Computed values

Task: estimate the r²SCAN+rVV10 result for the reaction Ru(chd)(CO)3 → Ru(chd)(CO)3* (between the inhibitors; Ru(chd)(CO)3 = tricarbonyl(1,3-cyclohexadiene)ruthenium) at a full inhibitor layer of pyridine (bound by pyridine → pyridine*; 2.5 per nm²) on pristine Ru(0001) (1.57 nm² supercell) (remark: not checked against measurements; the inhibitors move aside, over an unknown barrier; the top may be a constrained point on the way into the layer).
Answer: transition-state level, with the zero of energy at the separated reactants 0.39 eV and activation energy Ea referenced to the adsorbed state 1.12 eV

Task: estimate the optB88-vdW//r²SCAN+rVV10 result for the reaction Hf(NMe2)4 → Hf(NMe2)3* + NMe2* (Hf(NMe2)4 = tetrakis(dimethylamido)hafnium) at a full inhibitor layer of diethyl sulfide (bound by Et2S → C2H5S* + C2H5*; 2.7 per nm²), less one molecule per cell, on pristine W(110) (1.48 nm² supercell) (remark: not checked against measurements; from a constrained structure, not a true saddle; the inhibitors move aside, over an unknown barrier; the top may be a constrained point on the way into the layer).
Answer: transition-state level, with the zero of energy at the separated reactants -0.16 eV and change in transition-state energy due to the inhibitor (inhibited − uninhibited, most favorable site on each) 2.81 eV

Q: What does r²SCAN+rVV10 give for the reaction O-[C3H9Si]* + Ru(EtCp)2 → O-Ru(EtCp)* + [C3H9Si]EtCp (Ru(EtCp)2 = bis(ethylcyclopentadienyl)ruthenium) at a full inhibitor layer of (dimethylamino)trimethylsilane (bound by SiMe3(NMe2) + H* → SiC3H9* + C2H7N; 3.9 per nm²) on amorphous Ta2O5 with 4.7 OH/nm² (1.27 nm² supercell) (remark: not checked against measurements; from a constrained structure, not a true saddle; one patch of a glass that a learned potential made; the slab has a lower form)?
A: The transition-state level, with the zero of energy at the separated reactants is 5.70 eV.

Task: estimate the r²SCAN+rVV10 result for the reaction [C5H7O2]* + HfCp(NMe2)3 → NMe2* + [C5H7O2]Hf(C5H5)(NMe2)2 (HfCp(NMe2)3 = (cyclopentadienyl)tris(dimethylamido)hafnium) at a full inhibitor layer of acetylacetone (enol) (bound by Hacac + NH2* → C5H7O2* + NH3; 3.4 per nm²) on amorphous Si3N4 with 4.3 NH2 and 4.3 NH per nm² (1.16 nm² cell) (remark: not checked against measurements; a structure isn't fully relaxed; from a constrained structure, not a true saddle; its edge-sharing tetrahedra may be unusually reactive; one patch of a glass that a learned potential made; other bonds change too; the slab has a lower form).
Answer: transition-state level, with the zero of energy at the separated reactants 4.63 eV and activation energy Ea referenced to the adsorbed state 5.34 eV

Task: estimate the ωB97M-V//r²SCAN+rVV10 result for the reaction O-[C4H12NSi]* + Hf(NMe2)4 → O-Hf(NMe2)3* + [C4H12NSi]NMe2 (Hf(NMe2)4 = tetrakis(dimethylamido)hafnium) at a full inhibitor layer of bis(dimethylamino)dimethylsilane (bound by SiMe2(NMe2)2 + H* → SiC4H12N* + C2H7N; 2.1 per nm²), less one molecule per cell, on amorphous SiO2 with 4.1 OH/nm² (1.45 nm² supercell) (remark: not checked against measurements; one patch of a glass that a learned potential made; the reference layer relaxed to a lower form; the slab has a lower form).
Answer: transition-state level, with the zero of energy at the separated reactants 0.51 eV, activation energy Ea referenced to the adsorbed state 1.39 eV, energy of the adsorbed products relative to the separated reactants -1.14 eV and reaction energy from the separated reactants to the separated products -0.45 eV

Task: estimate the optB88-vdW//r²SCAN+rVV10 result for the reaction Mo(cht)(CO)3 → Mo(cht)(CO)2* + CO* (Mo(cht)(CO)3 = tricarbonyl(cycloheptatriene)molybdenum) at a full inhibitor layer of butanethiol (bound by BuSH → C4H9S* + ½ H2; 5.6 per nm²), less one molecule per cell, on TiN(100) (clean surface) (1.78 nm² supercell) (remark: not checked against measurements; from a constrained structure, not a true saddle; the reference layer relaxed to a lower form).
Answer: transition-state level, with the zero of energy at the separated reactants 3.60 eV, activation energy Ea referenced to the adsorbed state 4.34 eV and change in transition-state energy due to the inhibitor (inhibited − uninhibited, most favorable site on each) 4.45 eV

Q: What does optB88-vdW//r²SCAN+rVV10 give for the reaction Ru(EtCp)2 → C14H17Ru* + H* (by C-H scission; Ru(EtCp)2 = bis(ethylcyclopentadienyl)ruthenium) at a full inhibitor layer of ethanol (bound by EtOH → C2H5O* + ½ H2; 4.7 per nm²), less one molecule per cell, on bare Cu(111) (1.48 nm² cell) (remark: not checked against measurements; an unconfirmed saddle; the inhibitors move aside, over an unknown barrier)?
A: The transition-state level, with the zero of energy at the separated reactants is 0.72 eV, the activation energy Ea referenced to the adsorbed state is 1.65 eV and the change in transition-state energy due to the inhibitor (inhibited − uninhibited, most favorable site on each) is 0.54 eV.

Task: estimate the r²SCAN+rVV10 result for the reaction Si-O + H2 → Si-H + H-O of one molecule with one Si-O bond in borophosphosilicate glass with three B and two P to 14 Si (modelled as Si28B6P4O75) (lowest found in a search over such bonds) (remark: barely checked against measurements; the glass is a bond-switching model; probably about 0.2 eV too low, to judge by coupled cluster on molecules; a higher saddle may lie on the way).
Answer: TS energy (relative to the isolated molecule and bare glass) 1.64 eV

Q: What does r²SCAN+rVV10 give for the reaction AlMe2(OiPr) → AlMe(OiPr)* + Me* (AlMe2(OiPr) = isopropoxodimethylaluminium) on amorphous HfO2 with 6.7 OH/nm² (1.19 nm² supercell) (remark: this method missed its lab check on barriers; one patch of a glass that a learned potential made)?
A: The transition-state level, with the zero of energy at the separated reactants is -1.98 eV.

Q: What does optB88-vdW//r²SCAN+rVV10 give for the reaction [C4H9O3P]H* + HfCl4 → [C4H9O3P]HfCl3* + HCl at a full inhibitor layer of butylphosphonic acid (bound by BuPO3H2 + OH* → PC4H10O3* + H2O; 5.6 per nm²), less one molecule per cell, on native copper oxide modeled as Cu2O(100) with 5.6 bridging OH nm⁻² (1.43 nm² supercell) (remark: not checked against measurements; from a constrained structure, not a true saddle; the reference layer relaxed to a lower form)?
A: The transition-state level, with the zero of energy at the separated reactants is 0.93 eV and the activation energy Ea referenced to the adsorbed state is 1.62 eV.

Q: What does optB88-vdW//r²SCAN+rVV10 give for the reaction Mo(CO)6 → Mo(CO)5* + CO* at a full inhibitor layer of C6H6 (bound by C6H6 → C6H5* + ½ H2; 2.6 per nm²) on pristine Mo(110) (1.54 nm² supercell) (remark: not checked against measurements; the inhibitors move aside, over an unknown barrier; the top may be a constrained point on the way into the layer)?
A: The transition-state level, with the zero of energy at the separated reactants is 0.09 eV and the change in transition-state energy due to the inhibitor (inhibited − uninhibited, most favorable site on each) is 4.40 eV.

Task: estimate the r²SCAN on r²SCAN+rVV10 geometries result for the reaction Si-CH3 + H2S → Si-SH + CH4 of one molecule with one Si-CH3 bond in amorphous hydrogenated silicon carbonitride (a-SiCN:H) containing 39 at.% hydrogen (Si36N22C28H54 model) (scissile bond of 1.87 Å chosen to give a low-energy transition structure, attacked Si center bearing 1 N and 3 C, departing C bearing 3 H and 1 Si, angled 111°, 111° and 112° from that bond) (remark: barely checked against measurements; the glass is a bond-switching model; probably about 0.2 eV too low, to judge by coupled cluster on molecules; the highest of 2 saddles; a higher saddle may lie on the way).
Answer: TS energy (relative to the isolated molecule and bare glass) 1.63 eV and activation energy relative to the molecule's lowest-energy state next to the bond 1.61 eV

Q: What does optB88-vdW//r²SCAN+rVV10 give for the reaction O-H* + Hf(NMe2)4 → O-Hf(NMe2)3* + HNMe2 (Hf(NMe2)4 = tetrakis(dimethylamido)hafnium) at a full inhibitor layer of (dimethylamino)trimethylsilane (bound by SiMe3(NMe2) + H* → SiC3H9* + C2H7N; 2.5 per nm²), less one molecule per cell, on amorphous RuO2 film on Ru(0001) bearing 3.8 OH/nm² (model of the native oxide on Ru) (1.57 nm² supercell) (remark: not checked against measurements; its electronic state is in doubt; one patch of a glass that a learned potential made; the top may be a constrained point on the way into the layer)?
A: The transition-state level, with the zero of energy at the separated reactants is -0.43 eV and the change in transition-state energy due to the inhibitor (inhibited − uninhibited, most favorable site on each) is 2.79 eV.

Task: estimate the r²SCAN+rVV10 result for the reaction Si-H + H2O → Si-OH + H2 of one molecule with one Si-H bond in hydrogenated amorphous silicon carbide (SiC:H) with 42% H (modelled as Si40C44H60) (at one 1.49 Å bond picked for a low transition state, with the attacked Si bonded to H at 1.49, C at 1.85, C at 1.93 and C at 1.97 Å, and the leaving H to 1 Si) (remark: barely checked against measurements; the glass is a bond-switching model; probably about 0.2 eV too low, to judge by coupled cluster on molecules).
Answer: TS energy (relative to the isolated molecule and bare glass) 1.15 eV and activation energy relative to the molecule's lowest-energy state next to the bond 1.44 eV

Q: What does r²SCAN on r²SCAN+rVV10 geometries give for the reaction B-C + H2 → B-H + H-C of one molecule with one B-C bond in Si28B24N54C8H10 model of amorphous SiBCN with 8 at.% hydrogen (single representative site, B-C length 1.61 Å, attacked B coordination 2 N + 1 C, leaving C coordination 1 B + 3 Si, angles at C of 102, 110 and 132 deg to the bond) (remark: barely checked against measurements; the glass is a bond-switching model; other bonds change too; this glass's gap and easiest reactions may be those of defects; probably about 0.2 eV too low, to judge by coupled cluster on molecules)?
A: The TS energy (relative to the isolated molecule and bare glass) is 2.19 eV and the activation energy relative to the molecule's lowest-energy state next to the bond is 2.25 eV.

Task: estimate the r²SCAN+rVV10 result for the reaction Si-O + HF → Si-F + H-O of one molecule with one Si-O bond in non-crystalline SiOₓ of composition x = 1.5 (Si44O66 cell) (attack on Si bonded to 3 O and 1 Si at one representative 1.63 Å bond, leaving O bonded to 2 Si, 146° bond angle at that O) (remark: barely checked against measurements; the glass is a bond-switching model; probably about 0.2 eV too low, to judge by coupled cluster on molecules).
Answer: TS energy (relative to the isolated molecule and bare glass) 1.05 eV and activation energy relative to the molecule's lowest-energy state next to the bond 1.48 eV

Q: What does r²SCAN+rVV10 give for the reaction O-[C3H9Si]* + Ti(NMe2)4 → O-Ti(NMe2)3* + [C3H9Si]NMe2 (Ti(NMe2)4 = tetrakis(dimethylamido)titanium) at a full inhibitor layer of (dimethylamino)trimethylsilane (bound by SiMe3(NMe2) + H* → SiC3H9* + C2H7N; 3.4 per nm²), less one molecule per cell, on amorphous TiO2 with 4.1 OH/nm² (1.46 nm² supercell) (remark: not checked against measurements; one patch of a glass that a learned potential made)?
A: The transition-state level, with the zero of energy at the separated reactants is 1.22 eV, the activation energy Ea referenced to the adsorbed state is 2.11 eV, the energy of the adsorbed products relative to the separated reactants is -0.65 eV and the reaction energy from the separated reactants to the separated products is -0.40 eV.

Q: What does r²SCAN on r²SCAN+rVV10 geometries give for the reaction Ga-O + H2 → Ga-H + H-O of one molecule with one Ga-O bond in InGaZnO4 (amorphous) (at one 2.11 Å bond picked as typical, with the attacked Ga bonded to 5 O, and the leaving O to 1 Zn, 2 In and 1 Ga at angles of 98°, 110° and 139° to the bond) (remark: barely checked against measurements; a learned potential made the glass; other bonds change too; probably about 0.2 eV too low, to judge by coupled cluster on molecules; the search is unsure in glasses with a metal; reducing the cations instead may be far more favourable)?
A: The TS energy (relative to the isolated molecule and bare glass) is 2.30 eV and the activation energy relative to the molecule's lowest-energy state next to the bond is 1.84 eV.

Q: What does PBE0-D3(BJ) on r²SCAN+rVV10 geometries give for the reaction Si-O + HCl → Si-Cl + H-O of one molecule with one Si-O bond in hydrogen-free silicon oxycarbide glass with 9 atomic percent carbon (simulated as Si42C10O64) (one bond chosen for a low TS, 1.7 Å long, coordination 3 O + 1 C at the attacked Si and 2 Si at the leaving O, angle at that O 125°) (remark: barely checked against measurements; the glass is a bond-switching model; probably about 0.2 eV too low, to judge by coupled cluster on molecules)?
A: The TS energy (relative to the isolated molecule and bare glass) is 0.31 eV and the activation energy relative to the molecule's lowest-energy state next to the bond is 0.79 eV.

Q: What does optB88-vdW//r²SCAN+rVV10 give for the reaction Ru(EtCp)* + H2 → RuH* + EtCpH on amorphous Al2O3 slab with a surface OH density of 7.2 nm⁻² after a single ligand exchange between Ru(EtCp)2 and O-H* giving O-Ru(EtCp)* and HEtCp (1.11 nm² supercell) (remark: not checked against measurements; a lower path may exist; a structure isn't fully relaxed; one patch of a glass that a learned potential made; the reference surface relaxed to a lower form; the slab has a lower form)?
A: The transition-state level, with the zero of energy at the separated reactants is 1.08 eV.

Q: What does r²SCAN+rVV10 give for the reaction O-H* + Ru(tmm)(CO)3 → O-Ru(CO)3(tmm·H)* (Ru(tmm)(CO)3 = tricarbonyl(trimethylenemethane)ruthenium) at a full inhibitor layer of aniline (bound by aniline + OH* → C6H6N* + H2O; 2.3 per nm²), less one molecule per cell, on monoclinic ZrO2(-111), hydroxylated (4.5 bridging OH per nm²) (1.33 nm² supercell) (remark: not checked against measurements; other bonds change too)?
A: The transition-state level, with the zero of energy at the separated reactants is 0.11 eV, the activation energy Ea referenced to the adsorbed state is 1.09 eV, the change in transition-state energy due to the inhibitor (inhibited − uninhibited, most favorable site on each) is -0.11 eV and the energy of the adsorbed products relative to the separated reactants is -0.19 eV.